Formula, Space group, Case, Theory, Specific surface energy [J/m^2]
AgB3O5, Pna21, (100) surface, r2SCAN, 0.85
Zr3O3N2, P-1, (12-1) surface, r2SCAN, 1.06